We ran LDA on tetragonal Al2V2Zr (#127) (remark: doubtful: it includes the strain energy of another functional's geometry) and found that its ΔE_f is -0.10 eV per atom.